First-principles data

Task: estimate the RPBE//rev-vdW-DF2 result for the fragmentation of adsorbed CoH(PF3)3 into CoH(PF3)2 and PF3 adspecies on Si-terminated CoSi2(111).
Answer: activation barrier from the adsorbed reactant 0.76 eV

Task: estimate the rev-vdW-DF2 result for the reaction Al(CH3CH(CH2)CH3)2(acac)* → Al(CH3CH(CH2)CH3)2* + acac* on Al-terminated θ-CuAl2(001) (acac: acetylacetonate) (remark: this method missed its lab check; DFT didn't follow the whole path).
Answer: activation barrier from the adsorbed reactant 1.57 eV and energy of the transition state relative to the gas-phase reactant -0.48 eV

Q: What does optB88-vdW//rev-vdW-DF2 give for the surface reaction TiH* → Ti* + H* on the N/Ti-terminated TiN(100) surface (remark: the same calculation in rev-vdW-DF2 missed its lab check)?
A: The activation barrier from the adsorbed reactant is 1.06 eV.

Q: What does optB88-vdW//rev-vdW-DF2 give for the decomposition of chemisorbed or physisorbed CH3CCH3 to surface-bound CH3CCH2 and H on Ni/Si-terminated NiSi(111) (remark: the same calculation in rev-vdW-DF2 missed its lab check)?
A: The activation barrier from the adsorbed reactant is 0.91 eV.

Task: estimate the RPBE//rev-vdW-DF2 result for scission of surface-bound COH into surface-bound OH and a carbon adatom on Ni(111).
Answer: activation barrier from the adsorbed reactant 1.91 eV

Task: estimate the RPBE//rev-vdW-DF2 result for the dissociation of adsorbed SiHI2 into adsorbed SiHI and I on Mo(111) (remark: the saddle is mainly another motion than the bond's breaking; a reactant or product has no intact minimum; further bonds break past the saddle).
Answer: activation barrier from the adsorbed reactant 0.08 eV

Task: estimate the r²SCAN+rVV10//rev-vdW-DF2 result for the reaction SiBrCl* → SiBr* + Cl* on Si-terminated HfSi(210) (axes b < c < a) (remark: the same calculation in rev-vdW-DF2 missed its lab check).
Answer: activation barrier from the adsorbed reactant 0.18 eV

Task: estimate the r²SCAN+rVV10//rev-vdW-DF2 result for the reaction RuCl2(CO)2* → RuCl(CO)2* + Cl* on Ru/Si-terminated CsCl-type RuSi(110) (remark: the same calculation in rev-vdW-DF2 missed its lab check; the saddle has no imaginary mode on a rigid slab).
Answer: activation barrier from the adsorbed reactant 0.78 eV

Q: What does r²SCAN+rVV10//rev-vdW-DF2 give for dissociation of adsorbed PF2 into PF* and F* on Si-terminated Mo3Si(110) (remark: the same calculation in rev-vdW-DF2 missed its lab check)?
A: The activation barrier from the adsorbed reactant is 0.37 eV.

Task: estimate the r²SCAN+rVV10//rev-vdW-DF2 result for dissociation of adsorbed SiFI into SiF* and I* on Si-terminated NbSi2(10-12) (remark: the same calculation in rev-vdW-DF2 missed its lab check).
Answer: activation barrier from the adsorbed reactant 0.08 eV

Q: What does RPBE//rev-vdW-DF2 give for the decomposition of chemisorbed or physisorbed CH3CHCH to surface-bound CH3CCH and H on Al/Co-terminated CoAl(110)?
A: The activation barrier from the adsorbed reactant is 0.69 eV.

Q: What does r²SCAN+rVV10//rev-vdW-DF2 give for the reaction cyclo[C(CF3)CHC(CF3)OSiO]* → SiOC(CF3)(CHC(CF3)(O))* on Rh(211) (remark: the same calculation in rev-vdW-DF2 missed its lab check; the slab's lower magnetic state isn't used)?
A: The activation barrier from the adsorbed reactant is 0.58 eV.